* hexagonal LaRh3Cu2 [P6/mmm]: DFT (r2SCAN) ⟨q_Bader⟩(La) 1.63 e, ⟨q_Bader⟩(Rh) -0.51 e, ⟨q_Bader⟩(Cu) -0.05 e
* hexagonal MgCuBi [P6_3mc]: DFT (r2SCAN) ⟨q_Bader⟩(Mg) 1.57 e, ⟨q_Bader⟩(Cu) -0.57 e, ⟨q_Bader⟩(Bi) -1.00 e
* monoclinic Th4SiPTe2 [P2/m]: r2SCAN+rVV10 ⟨q_Bader⟩(Th) 1.68 e, ⟨q_Bader⟩(Si) -2.03 e, ⟨q_Bader⟩(P) -2.05 e, ⟨q_Bader⟩(Te) -1.32 e
* monoclinic C10H8CdN6Se2 [P2_1/c]: r2SCAN+rVV10 ⟨q_Bader⟩(Cd) 1.23 e, ⟨q_Bader⟩(C) 0.60 e, ⟨q_Bader⟩(N) -1.35 e, ⟨q_Bader⟩(H) 0.10 e, ⟨q_Bader⟩(Se) 0.00 e
* Ca2Au4Ga3Al [P-4m2]: DFT (r2SCAN) ⟨q_Bader⟩(Ca) 1.46 e, ⟨q_Bader⟩(Au) -1.40 e, ⟨q_Bader⟩(Ga) 0.35 e, ⟨q_Bader⟩(Al) 1.63 e
* monoclinic Pb5SnBr12 [C2/m]: r2SCAN+rVV10 ⟨q_Bader⟩(Pb) 1.19 e, ⟨q_Bader⟩(Sn) 1.19 e, ⟨q_Bader⟩(Br) -0.60 e
* cubic Y3Ni4Ga4 [I-43m]: DFT (r2SCAN) ⟨q_Bader⟩(Y) 1.59 e, ⟨q_Bader⟩(Ni) -0.66 e, ⟨q_Bader⟩(Ga) -0.53 e
* BaHo2CuO5 [Pnma]: r2SCAN+U ⟨q_Bader⟩(Ba) 1.54 e, ⟨q_Bader⟩(Ho) 2.15 e, ⟨q_Bader⟩(Cu) 1.07 e, ⟨q_Bader⟩(O) -1.38 e
* orthorhombic Nb3Mo3B4 [Amm2]: DFT (r2SCAN) ⟨q_Bader⟩(Nb) 1.23 e, ⟨q_Bader⟩(Mo) 0.32 e, ⟨q_Bader⟩(B) -1.16 e
* trigonal LiTl3Cr2Cl9 [P-3m1]: r2SCAN+U ⟨q_Bader⟩(Li) 0.92 e, ⟨q_Bader⟩(Tl) 0.80 e, ⟨q_Bader⟩(Cr) 1.56 e, ⟨q_Bader⟩(Cl) -0.72 e
* Ba5Pt2Zn5 [C2/m]: DFT (r2SCAN) ⟨q_Bader⟩(Ba) 1.15 e, ⟨q_Bader⟩(Pt) -1.43 e, ⟨q_Bader⟩(Zn) -0.57 e
* monoclinic TlPb2NpCl8 [P2/m]: r2SCAN+U ⟨q_Bader⟩(Tl) 0.77 e, ⟨q_Bader⟩(Pb) 1.37 e, ⟨q_Bader⟩(Np) 2.13 e, ⟨q_Bader⟩(Cl) -0.70 e
* tetragonal BaLaRuIn2 [P4/mmm]: DFT (r2SCAN) ⟨q_Bader⟩(Ba) 1.01 e, ⟨q_Bader⟩(La) 1.13 e, ⟨q_Bader⟩(Ru) -1.09 e, ⟨q_Bader⟩(In) -0.53 e
* orthorhombic CsI2Br [Pnma]: r2SCAN+rVV10 ⟨q_Bader⟩(Cs) 0.83 e, ⟨q_Bader⟩(I) -0.12 e, ⟨q_Bader⟩(Br) -0.59 e
* Mg2GeO4 [Fd-3m]: DFT (r2SCAN) ⟨q_Bader⟩(Mg) 1.75 e, ⟨q_Bader⟩(Ge) 2.46 e, ⟨q_Bader⟩(O) -1.49 e
* CuIn2Se4 [C2/m]: r2SCAN+rVV10 ⟨q_Bader⟩(Cu) 0.55 e, ⟨q_Bader⟩(In) 1.12 e, ⟨q_Bader⟩(Se) -0.70 e